DFT results

Formula & Symmetry & Method & DFT bandgap difference (half-Heusler minus original structure) [eV] & Relative change in volume on going to the half-Heusler phase [%] \\
\hline
RhPdSb & P4/nmm & the relaxation of a second structure type (r²SCAN) & 0.00 & 6.0 \\